First-principles data

SiO2 on 4H-SiC(1-100), Si atom (bonded to 2 O at 1.66 to 1.73 Å and 1 C at 1.99 Å; 2.7 Å from the defect's centre; 1.4 Å into the amorphous SiO2 from the interface) at interstitial C (charge -1; spin moment 1 μB; 0.9 Å into the 4H-SiC from the interface) in a stack
functional: r2SCAN ΔSCF on HSE06 geometries
remark: atoms' shifts narrowly missed their lab check; one small model of the interface; the mean of any spin-split line; includes a wider rearrangement of the stack; atoms move off their sites; the frozen core made Si's shifts 12% too large in test molecules; includes this model's interface dipole
core-level Si 2p binding-energy shift (relative to the mean line inside the 4H-SiC without the defect): -1.44 eV